Hg2CrPaO6 (R-3) | r2SCAN+U | modulus of the oxygen nuclear quadrupole coupling e²Qq/h 3.38 MHz | maximum oxygen nuclear quadrupole resonance (NQR) frequency 0.944 MHz
WAlSi (Fdd2) | DFT-r2SCAN | reflectivity at 450 nm 43 % | reflectivity at 550 nm 48 % | reflectivity at 633 nm 49 % | reflectivity at 650 nm 49 %
Cs2UCl7 (C2/c, #15) | r2SCAN+U | number of electrons in occupied 5p states per Cs atom 6.0 | centre of gravity of the occupied Cs 5p states with respect to the top of the valence band -6.68 eV | number of electrons in occupied 6d states per U atom 2.5 | number of electrons in occupied 5f states per U atom 2.6 | centre of gravity of the occupied U 5f states with respect to the top of the valence band -1.58 eV | number of electrons in occupied 3p states per Cl atom 5.4
Mg5CuZn (P4/mmm, #123) | DFT-r2SCAN | lightness in the CIE L*a*b* color space 91 | colour parameter a* -1 | CIELAB yellow-blue coordinate b* -2 | chroma C* 3
SrPtV2O8 (P-3m1) | DFT-r2SCAN | average Sr Bader charge 1.71 e | average Pt Bader charge 1.87 e | average V Bader charge 2.26 e | average O Bader charge -1.01 e
Sc3NiB7 (Cmcm, #63) | DFT-r2SCAN | unscreened Drude plasma energy 2.92 eV | smallest eigenvalue of the unscreened plasma frequency tensor 1.93 eV | energy of the lowest plasmon mode 20.10 eV | percentage of solar radiation absorbed by an opaque slab 50 % | T_lum (film thickness 10 nm) 34 % | spectral width of the indefinite-permittivity range 0.00 eV
La5ZnGa4 (P4/mmm, #123) | DFT-r2SCAN | average Bader volume of La 24.9 Å^3 | average Bader volume of Zn 27.0 Å^3 | average Bader volume of Ga 29.1 Å^3
Ag3PuBr7 (Cm) | r2SCAN+rVV10 | NN Ag–Br separation 2.55 Å | NN Pu–Br separation 2.73 Å